{"compound": "LaBiScAlO6", "space_group": "R3", "method": "r²SCAN", "directional harmonic mean hole mass ⟨1/mh*⟩⁻¹ [m₀]": 2.381}